compound	space group	theory	result
C₂₈H₂₄N₆NiO₄S₄	No. 2	r2SCAN+rVV10	mean Bader atomic volume of nitrogen 19.2 Å^3; mean Bader atomic volume of hydrogen 5.1 Å^3; mean Bader atomic volume of nickel 13.9 Å^3; mean Bader atomic volume of carbon 10.0 Å^3; mean Bader atomic volume of oxygen 17.4 Å^3; mean Bader atomic volume of sulfur 26.6 Å^3
NiCo₁₆FeS₁₆	No. 123	DFT-r2SCAN	mean Bader atomic volume of nickel 10.6 Å^3; mean Bader atomic volume of cobalt 10.4 Å^3; mean Bader atomic volume of iron 9.9 Å^3; mean Bader atomic volume of sulfur 17.2 Å^3
Hf₄Ru₇Si₆	No. 229	DFT-r2SCAN	mean Bader atomic volume of hafnium 12.5 Å^3; mean Bader atomic volume of ruthenium 17.0 Å^3; mean Bader atomic volume of silicon 14.4 Å^3
La₄Ti₃O₁₂	No. 2	DFT-r2SCAN	mean Bader atomic volume of lanthanum 18.5 Å^3; mean Bader atomic volume of titanium 7.9 Å^3; mean Bader atomic volume of oxygen 14.7 Å^3
CoRh2Ir	Pmmm	DFT-r2SCAN	mean Bader atomic volume of cobalt 10.3 Å^3; mean Bader atomic volume of rhodium 13.8 Å^3; mean Bader atomic volume of iridium 15.2 Å^3
Y₃BiO₆	No. 36	DFT-r2SCAN	mean Bader atomic volume of yttrium 12.6 Å^3; mean Bader atomic volume of bismuth 19.9 Å^3; mean Bader atomic volume of oxygen 14.5 Å^3
SrCaGa2Si2	P63/mmc	DFT-r2SCAN	mean Bader atomic volume of strontium 20.1 Å^3; mean Bader atomic volume of calcium 14.2 Å^3; mean Bader atomic volume of gallium 22.8 Å^3; mean Bader atomic volume of silicon 28.1 Å^3
YRu₂Ge₂	No. 139	DFT-r2SCAN	mean Bader atomic volume of yttrium 15.5 Å^3; mean Bader atomic volume of ruthenium 19.3 Å^3; mean Bader atomic volume of germanium 17.0 Å^3
Y₄MgV₃O₁₂	No. 2	r2SCAN+U	mean Bader atomic volume of yttrium 12.1 Å^3; mean Bader atomic volume of magnesium 4.4 Å^3; mean Bader atomic volume of vanadium 7.4 Å^3; mean Bader atomic volume of oxygen 12.4 Å^3
TiNbSn₂Sb₂	No. 99	DFT-r2SCAN	mean Bader atomic volume of titanium 12.1 Å^3; mean Bader atomic volume of niobium 17.0 Å^3; mean Bader atomic volume of tin 22.9 Å^3; mean Bader atomic volume of antimony 28.3 Å^3
La6WO12	R-3	DFT-r2SCAN	mean Bader atomic volume of lanthanum 18.9 Å^3; mean Bader atomic volume of tungsten 9.0 Å^3; mean Bader atomic volume of oxygen 15.2 Å^3
Ti₂RuPd	No. 123	DFT-r2SCAN	mean Bader atomic volume of titanium 9.7 Å^3; mean Bader atomic volume of ruthenium 20.9 Å^3; mean Bader atomic volume of palladium 19.6 Å^3
MgZrAu4	C2/m	DFT-r2SCAN	mean Bader atomic volume of magnesium 5.7 Å^3; mean Bader atomic volume of zirconium 12.9 Å^3; mean Bader atomic volume of gold 22.7 Å^3
Y₂Cu₇	No. 166	DFT-r2SCAN	mean Bader atomic volume of yttrium 15.4 Å^3; mean Bader atomic volume of copper 15.2 Å^3
Y2CuO4	I4/mmm	r2SCAN+U	mean Bader atomic volume of yttrium 12.2 Å^3; mean Bader atomic volume of copper 11.2 Å^3; mean Bader atomic volume of oxygen 12.6 Å^3
Nd₂MgSnO₆	No. 14	DFT-r2SCAN	mean Bader atomic volume of neodymium 16.1 Å^3; mean Bader atomic volume of magnesium 4.5 Å^3; mean Bader atomic volume of tin 9.5 Å^3; mean Bader atomic volume of oxygen 13.4 Å^3